Calculated properties

PBEsol at r2SCAN's lattice gives the F_O–N_O pair in cubic Y2O3 (charge state 0, C1 symmetry) a mean N–Y distance (defect N to 4 Y neighbours) of 2.241 angstrom and a mean F–Y distance (defect F to 2 Y neighbours) of 2.342 angstrom.